Computed values

According to PBEsol ΔSCF on r2SCAN+rVV10 geometries, a surface O atom (bonded to 2 Hf, and to Ti of the adsorbate; 0.1 Å above the adsorbate-free surface's top heavy atom) beside the adsorbed product of the step Ti(OiPr)4 → Ti(OiPr)3* + OiPr* on bare monoclinic HfO2(-111) (coverage 0.76 per nm²) (remark: its lab check passed, but had no case like this; the product may have lower forms) has a core-level O 1s binding energy (from the vacuum level of the adsorbate-free surface, calibrated to one measured line) of 535.38 eV and a core-level O 1s binding-energy shift (relative to the substrate's own line) of -0.27 eV.